Calculated properties

compound  system  theory  remark  total Bader charge Q of the gas-derived atoms in the adsorbed-product structure [e]
α-cristobalite SiO2(101) with 4.9 single silanols per nm²  etch step (*O)2TiF2 + H2O(g) → (*O)TiF2(OH) + *OH (H2O breaking the Ti-O back bond; once the site has reacted with 1 HF; Ti in place of the reacting Si atom; the site also has a dative bond to *OH), 1.63 nm² cell  r2SCAN+rVV10  charges from the smooth valence density  0.18
pristine (0001) facet of β-phase Si<sub>3</sub>N<sub>4</sub>  etch step HCl(g) → Cl (on 1 Si) + H (on 1 N) (HCl splitting its H-Cl bond, starting over Si and N), simulation cell of 1.50 nm²  r2SCAN+rVV10  the surface is metastable, as it has a lower form; charges from the smooth valence density  -0.27